We ran GGA-PBEsol on SrZnOTe [P63mc] (+1.5% biaxial strain in the (10-10) plane) and found that its static dielectric constant κ is 12.1.
We ran GGA-PBEsol on MgGa2S3Te [P1] and found that its static dielectric constant κ is 9.6.
When zinc-blende boron monoarsenide is calculated with BLYP, the static dielectric constant κ is 9.8.
When NaLaSe<sub>2</sub> [No. 166] is calculated with r²SCAN, the static dielectric constant κ is 13.9.